{"formula": "NiCo₃Si₈", "sg": "C2/m, no. 12", "xc": "SevenNet-0 (machine-learned potential)", "average volume per atom [Å3/atom]": 13.0}
{"formula": "PtSnS₄", "sg": "P2/m, no. 10", "xc": "MACE-MPA-0+D3(BJ) (machine-learned potential)", "average volume per atom [Å3/atom]": 20.5}